Computed values

Crystal & Method & Remark & Shortest O-Ru distance (adsorbate O, surface Ru) [angstrom] & Shortest P-Ru distance (adsorbate P, surface Ru) [angstrom] & O–P bond length in the adsorbate [angstrom] & Maximum P–F bond distance in the adsorbate [angstrom] \\
\hline
POF3/Ru(0001) & rev-vdW-DF2 & some starts fell apart, so it may be short-lived & 2.08 & 2.35 & 1.84 & 1.65 \\